Computed values

c-boron nitride, V_B–H_i center, charge 0, spin 1, about C3v symmetry, nucleus: H with 1 N at 1.02 Å, part of the defect, 2.02 Å from the atom with the most spin
functional: DD-PBE0 on HSE06 geometries
¹H Fermi contact coupling: 1.39 MHz
T(¹H) (A∥ = A_iso + 2T): 0.08 MHz
spin density integrated over the atom's Voronoi cell: 0.029 electrons